crystal; symmetry; case; method; remark; result
HfNi4Si2; P4_2/mnm; Ga replacing Si (Ga_{Si}), sublattice concentration 1/8; DFT-PBEsol; -; density of electronic states g(E) within roughly 0.4 eV on either side of the Fermi level 0.749 states/eV per atom
Sc3Cu2AgSe6; P-31m; -; DFT-r2SCAN; -; conduction-band effective mass 0.47 m₀
ScIrO4; P2_1/c; (001) surface, 10.5 Å thick film; r²SCAN+rVV10; -; surface energy σ 1.61 J/m^2
W3CrB4; Imm2; -; DFT-HSE06; doubtful: it includes the strain energy of another functional's geometry; ΔH_f -0.29 eV/atom
Hf2CrN3; Immm; -; DFT-PBEsol; -; compression modulus 263 GPa
MnCo2Se6; C2/m; sheet, 1 layer; rVV10; -; net magnetization 0.30 Bohr magnetons per atom
Mn3FeC4; Pmm2; -; MACE-MPA-0 (machine-learned potential); -; maximum zone-centre vibrational frequency of the computational cell 485.0 cm⁻¹
Cd4Zn3Te7; Imm2; Hg replacing Cd (Hg_{Cd}) (site 4 of 4), sublattice concentration 1/8; DFT-HSE06; -; "a 4.502 Å; cell length b 4.503 Å; unit cell dimension c 44.93 Å; mean dopant-site bond length (CN = 4) 2.827 Å; lattice volume change on a per-atom basis -0.002 %"